Relaxed structures from a DFT study of Cl at the Σ9 (114)[1-10] symmetric tilt grain boundary in fcc Ir

They can include metastable forms and reference structures, such as a clean host or a free molecule. Learned potentials proposed many of the starting structures, and made any amorphous part.

A bicrystal and its third vector (ClIr199), relaxed in r2SCAN:
200
Lattice="10.8752 0 0.0022 5.4376 11.5349 0.0009 0.0048 -0.0004 23.304" pbc="T T T"
Ir 6.118 4.557 0.549
Ir 8.838 4.556 0.547
Ir 4.756 9.444 0.517
Ir 7.476 9.442 0.514
Ir 10.197 9.442 0.515
Ir 12.915 9.456 0.522
Ir 3.399 4.561 0.558
Ir 11.555 4.562 0.557
Ir 0.679 0.22 0.768
Ir 3.399 0.218 0.767
Ir 6.117 0.219 0.758
Ir 8.837 0.218 0.757
Ir 6.119 7.22 1.713
Ir 8.835 7.22 1.712
Ir 11.556 7.225 1.715
Ir 14.273 7.224 1.715
Ir 2.04 2.487 1.791
Ir 4.76 2.487 1.785
Ir 7.477 2.491 1.789
Ir 10.196 2.489 1.792
Ir 6.117 9.688 2.724
Ir 8.835 9.69 2.723
Ir 11.546 9.686 2.734
Ir 14.282 9.685 2.735
Ir 4.757 5.172 2.868
Ir 7.477 5.175 2.874
Ir 10.196 5.171 2.87
Ir 12.915 5.173 2.87
Ir 0.679 0.705 3.385
Ir 3.402 0.708 3.383
Ir 6.126 0.708 3.372
Ir 8.834 0.708 3.376
Ir 4.766 7.762 3.97
Ir 7.478 7.77 3.972
Ir 10.188 7.766 3.967
Ir 12.912 7.762 3.975
Ir 3.397 3.261 4.177
Ir 6.12 3.261 4.177
Ir 8.835 3.26 4.178
Ir 11.559 3.26 4.182
Ir 7.476 10.373 4.904
Ir 10.2 10.371 4.881
Ir 12.913 10.366 4.898
Ir 15.629 10.364 4.888
Ir 3.4 5.836 5.191
Ir 6.115 5.82 5.19
Ir 8.841 5.821 5.191
Ir 11.552 5.834 5.19
Ir 2.037 1.352 5.637
Ir 4.763 1.361 5.612
Ir 7.482 1.356 5.617
Ir 10.197 1.356 5.617
Ir 6.123 8.445 6.225
Ir 8.833 8.447 6.221
Ir 11.547 8.439 6.223
Ir 14.275 8.438 6.221
Ir 4.764 3.9 6.449
Ir 2.041 3.89 6.458
Ir 7.477 3.883 6.46
Ir 10.199 3.892 6.453
Ir 11.538 10.958 7.149
Ir 14.276 10.955 7.142
Ir 6.124 10.973 7.17
Ir 8.829 10.973 7.15
Ir 4.763 6.515 7.481
Ir 7.483 6.495 7.474
Ir 10.194 6.506 7.481
Ir 12.912 6.51 7.479
Ir 3.437 2.005 7.833
Ir 6.132 1.942 7.894
Ir 8.84 1.915 7.909
Ir 11.528 1.965 7.863
Ir 7.472 9.036 8.547
Ir 12.903 9.04 8.523
Ir 4.782 9.055 8.531
Ir 10.153 9.056 8.546
Ir 8.842 4.544 8.63
Ir 3.4 4.589 8.636
Ir 6.123 4.568 8.637
Ir 11.563 4.566 8.64
Ir 4.742 0.126 9.436
Ir 7.44 0.073 9.462
Ir 10.173 0.059 9.455
Ir 8.843 7.017 9.757
Ir 3.393 7.116 9.814
Ir 6.098 7.078 9.793
Ir 11.564 7.11 9.813
Ir 2.049 2.718 10.005
Ir 7.481 2.723 10.02
Ir 10.209 2.711 10.014
Ir 4.774 2.751 10.015
Cl 2.358 0.36 10.113
Ir 11.552 9.665 10.795
Ir 14.259 9.671 10.791
Ir 6.067 9.518 10.863
Ir 8.866 9.281 11.011
Ir 8.844 4.824 11.197
Ir 11.562 4.843 11.195
Ir 3.41 4.854 11.194
Ir 6.138 4.851 11.198
Ir 7.493 7.082 12.146
Ir 6.128 2.079 12.161
Ir 8.845 2.088 12.164
Ir 11.559 2.146 12.189
Ir 3.429 2.234 12.213
Ir 4.763 6.975 12.199
Ir 10.197 7.025 12.174
Ir 12.922 6.99 12.2
Ir 7.51 11.275 12.438
Ir 10.204 11.31 12.411
Ir 12.915 11.316 12.4
Ir 15.649 11.314 12.373
Ir 2.043 4.321 13.363
Ir 4.779 4.324 13.365
Ir 7.489 4.301 13.359
Ir 10.202 4.316 13.36
Ir 6.117 9.023 13.54
Ir 11.574 9.046 13.484
Ir 14.28 9.05 13.47
Ir 8.848 8.996 13.627
Ir 2.047 1.828 14.375
Ir 4.771 1.825 14.372
Ir 7.487 1.834 14.375
Ir 10.206 1.827 14.37
Ir 8.843 6.349 14.53
Ir 3.407 6.369 14.522
Ir 6.131 6.365 14.514
Ir 11.563 6.369 14.518
Ir 7.482 10.832 15.045
Ir 12.923 10.827 15.039
Ir 15.642 10.828 15.044
Ir 10.205 10.828 15.054
Ir 3.409 3.762 15.614
Ir 6.127 3.765 15.614
Ir 8.848 3.765 15.614
Ir 11.564 3.764 15.616
Ir 12.923 8.27 15.849
Ir 4.768 8.272 15.853
Ir 7.483 8.27 15.872
Ir 10.207 8.269 15.867
Ir 0.686 1.165 16.555
Ir 3.409 1.163 16.555
Ir 6.133 1.164 16.557
Ir 8.843 1.162 16.553
Ir 4.767 5.696 16.846
Ir 12.923 5.697 16.846
Ir 7.486 5.696 16.851
Ir 10.207 5.697 16.85
Ir 6.123 10.173 17.295
Ir 8.848 10.174 17.301
Ir 11.567 10.171 17.291
Ir 14.283 10.169 17.285
Ir 2.049 3.098 17.87
Ir 4.768 3.098 17.87
Ir 7.488 3.101 17.87
Ir 10.204 3.099 17.87
Ir 6.122 7.639 18.131
Ir 8.847 7.64 18.131
Ir 11.57 7.638 18.133
Ir 14.282 7.638 18.129
Ir 2.048 0.567 18.801
Ir 4.768 0.567 18.8
Ir 7.488 0.568 18.806
Ir 10.206 0.567 18.799
Ir 3.408 5.027 19.133
Ir 6.127 5.026 19.139
Ir 8.846 5.024 19.143
Ir 11.564 5.027 19.138
Ir 4.765 9.583 19.568
Ir 7.485 9.583 19.569
Ir 10.208 9.584 19.571
Ir 12.926 9.583 19.57
Ir 3.408 2.496 20.177
Ir 6.126 2.498 20.177
Ir 8.847 2.498 20.179
Ir 11.566 2.497 20.178
Ir 12.926 6.949 20.313
Ir 4.764 6.952 20.307
Ir 7.485 6.957 20.303
Ir 10.207 6.956 20.304
Ir 6.125 11.447 21.108
Ir 8.847 11.445 21.109
Ir 11.567 11.446 21.111
Ir 14.283 11.447 21.112
Ir 4.766 4.414 21.488
Ir 7.486 4.419 21.486
Ir 10.208 4.418 21.485
Ir 12.925 4.411 21.49
Ir 6.125 8.804 21.685
Ir 8.846 8.805 21.684
Ir 11.566 8.804 21.688
Ir 14.284 8.804 21.688
Ir 2.049 1.836 22.43
Ir 4.766 1.837 22.427
Ir 7.487 1.845 22.428
Ir 10.207 1.842 22.429
Ir 4.767 6.694 22.854
Ir 7.486 6.695 22.853
Ir 10.206 6.695 22.854
Ir 12.925 6.693 22.855
